| Crystal | Case | Theory | Remark | Nuclear quadrupole interaction constant C_Q(¹¹⁵In) [MHz] | Electric-field-gradient (EFG) asymmetry η |
|---|---|---|---|---|---|
| glassy InGaZnO4 | In atom (bonded to 5 O; 2.67 Å from the defect) at an O vacancy (charge 0; the missing O was bonded to 2 In and 1 Ga; nearest metals Ga at 1.7 Å, In at 1.9 Å, In at 2.7 Å, In at 3.5 Å and In at 3.6 Å) | DFT-r2SCAN | such values missed their lab check, which had only other elements; a learned potential made the glass | -299 | 0.83 |